Calculated properties

r2SCAN run on Sc2Pd5Cu [Pbam] finished: colour CIELAB (L*) = 82, colour CIELAB (a*) = -1, colour CIELAB (b*) = -6, colour CIELAB (C*) = 6